r²SCAN+SOC gives V4NbGe4 (I4/m) an average DOS within approximately ±0.2 eV of the Fermi level of 0.726 states/eV per atom.